First-principles data

compound & space group & case & method & remark & result \\
\hline
(10-10)-oriented rhombohedral Ti$_{2}$Ni$_{3}$Cu$_{3}$ surface & R32 & 5.9 Å film & SOGGA & doubtful: it includes the strain energy of another functional's geometry & surface energy 2.40 J/m2 \\
(100)-oriented orthorhombic Rb$_{2}$AgVSe$_{4}$ surface & Fddd & 4.4 Å film & PBEsol & - & ionization energy 3.79 eV \\
MgPd2Zn & I4/mmm & neutral Pd-on-Zn antisite, 32-atom cell & PBEsol & - & density of states within about 0.4 eV of the Fermi level 0.242 states/eV per atom \\
scheelite-type barium molybdate & I4$_{1}$/a & substitutional Sb on the Mo site (Sb$_\text{Mo}$), 1 in 8 & AM05 & - & net spin moment of the cell 1.002 μB; largest spin moment on one atom 0.152 μB \\